Simulation summary

- orthorhombic La2Au3In5 (Cmc2_1, No. 36): r2SCAN meta-GGA mean Bader charge (La) 1.50 e, mean Bader charge (Au) -1.30 e, mean Bader charge (In) 0.18 e
- hexagonal Cs2Na12Te7 (P-6, No. 174): r²SCAN+rVV10 mean Bader charge (Cs) 0.73 e, mean Bader charge (Na) 0.82 e, mean Bader charge (Te) -1.62 e
- C16H12FeN8 (C2/c): r²SCAN+rVV10 mean Bader charge (Fe) 1.39 e, mean Bader charge (C) 0.56 e, mean Bader charge (N) -1.39 e, mean Bader charge (H) 0.07 e
- orthorhombic Nb2Co7 (Fmmm, No. 69): r2SCAN meta-GGA mean Bader charge (Nb) 1.20 e, mean Bader charge (Co) -0.34 e
- monoclinic Ni2PdPt6 (C2/m, No. 12): r2SCAN meta-GGA mean Bader charge (Ni) 0.54 e, mean Bader charge (Pd) 0.01 e, mean Bader charge (Pt) -0.18 e
- monoclinic Na4GaBr5 (C2/m, No. 12): r²SCAN+rVV10 mean Bader charge (Na) 0.87 e, mean Bader charge (Ga) 0.65 e, mean Bader charge (Br) -0.83 e
- tetragonal Au2NiAl (P4mm, No. 99): r2SCAN meta-GGA mean Bader charge (Au) -0.57 e, mean Bader charge (Ni) -0.84 e, mean Bader charge (Al) 1.97 e
- monoclinic ScSnF5 (C2/c, No. 15): r2SCAN meta-GGA mean Bader charge (Sc) 2.27 e, mean Bader charge (Sn) 1.65 e, mean Bader charge (F) -0.78 e
- monoclinic KFeP2O7 (potassium iron(III) pyrophosphate) (P2_1/c, No. 14): r²SCAN+U mean Bader charge (K) 0.90 e, mean Bader charge (Fe) 2.09 e, mean Bader charge (P) 3.88 e, mean Bader charge (O) -1.54 e
- tetragonal Cs2PdI6 (I4/mmm, No. 139): r²SCAN+rVV10 mean Bader charge (Cs) 0.82 e, mean Bader charge (Pd) 0.20 e, mean Bader charge (I) -0.31 e
- orthorhombic Y6Rh2Ag (Immm, No. 71): r2SCAN meta-GGA mean Bader charge (Y) 1.15 e, mean Bader charge (Rh) -2.33 e, mean Bader charge (Ag) -2.24 e
- orthorhombic Ca3Ni4As4 (Immm, No. 71): r2SCAN meta-GGA mean Bader charge (Ca) 1.41 e, mean Bader charge (Ni) -0.20 e, mean Bader charge (As) -0.85 e